{"compound": "Sc2In", "space_group": "P63/mmc", "system": "(11-20) surface, terminated by Sc2In over Sc2In", "method": "r2SCAN meta-GGA", "change in distance of the outermost In atoms from the slab midplane on relaxation [Å]": 0.00}
{"compound": "β-MgMoO4", "space_group": "C2/m", "system": "(110) surface, terminated by O over O and Mg", "method": "r2SCAN meta-GGA", "change in distance of the outermost O atoms from the slab midplane on relaxation [Å]": -0.09}
{"compound": "Y3Cu4Sn4", "space_group": "Immm", "system": "(011) surface, terminated by YCu over Sn", "method": "r2SCAN meta-GGA", "change in distance of the outermost Cu atoms from the slab midplane on relaxation [Å]": -0.75, "change in distance of the outermost Y atoms from the slab midplane on relaxation [Å]": -0.25}
{"compound": "Ba4InP4", "space_group": "P42/nmc", "system": "(110) surface, terminated by 2 Ba over 2 P", "method": "r2SCAN+rVV10", "change in distance of the outermost Ba atoms from the slab midplane on relaxation [Å]": -0.05}
{"compound": "X2-Y2SiO5", "system": "(10-1) surface, terminated by O over O and Y", "method": "r2SCAN meta-GGA", "change in distance of the outermost O atoms from the slab midplane on relaxation [Å]": -0.14}
{"compound": "KAlTe2", "space_group": "I4/mcm", "system": "(101) surface, terminated by Te over KAl", "method": "r2SCAN+rVV10", "change in distance of the outermost Te atoms from the slab midplane on relaxation [Å]": 0.25}
{"compound": "Sr3Al2Ge4", "space_group": "C2/m", "system": "(001) surface, terminated by Ge over Al", "method": "r2SCAN meta-GGA", "change in distance of the outermost Ge atoms from the slab midplane on relaxation [Å]": 0.02}
{"compound": "Ba2In", "space_group": "Pnma", "system": "(001) surface, terminated by Ba over In", "method": "r2SCAN meta-GGA", "change in distance of the outermost Ba atoms from the slab midplane on relaxation [Å]": 0.03}
{"compound": "BaMnP2O7", "space_group": "P-1", "system": "(010) surface, terminated by 2 O over Mn", "method": "r2SCAN+U", "change in distance of the outermost O atoms from the slab midplane on relaxation [Å]": -0.09}
{"compound": "AlV4S8", "space_group": "F-43m", "system": "(110) surface, terminated by S over S and V", "method": "r2SCAN meta-GGA", "change in distance of the outermost S atoms from the slab midplane on relaxation [Å]": 0.10}
{"compound": "Ba2ZnSb2", "space_group": "Ibam", "system": "(130) surface, terminated by Ba over Sb and BaSb", "method": "r2SCAN+rVV10", "change in distance of the outermost Ba atoms from the slab midplane on relaxation [Å]": -0.17}
{"compound": "ZrSeS2", "space_group": "P21/m", "system": "(001) surface, terminated by 2 S over Zr", "method": "r2SCAN+rVV10", "change in distance of the outermost S atoms from the slab midplane on relaxation [Å]": 0.01}
{"compound": "Au2AgAl", "space_group": "P4/mmm", "system": "(001) surface, terminated by a half layer of Ag over Au", "method": "r2SCAN meta-GGA", "change in distance of the outermost Ag atoms from the slab midplane on relaxation [Å]": -0.27}
{"compound": "Ba2NbWN5", "space_group": "Cmc21", "system": "(010) surface, terminated by a half layer of N over N and W", "method": "r2SCAN meta-GGA", "change in distance of the outermost N atoms from the slab midplane on relaxation [Å]": -0.23}
{"compound": "Ti3MoC4", "space_group": "R-3m", "system": "(01-12) surface, terminated by a half layer of C over a half layer of Ti, a half layer of C and TiMo", "method": "r2SCAN meta-GGA", "change in distance of the outermost C atoms from the slab midplane on relaxation [Å]": -0.23}
{"compound": "Ru4Al13", "space_group": "C2/m", "system": "(010) surface, terminated by 2 Ru over a half layer of Al, 2 Al, 8 Al and Ru8Al17", "method": "r2SCAN meta-GGA", "change in distance of the outermost Ru atoms from the slab midplane on relaxation [Å]": -0.31}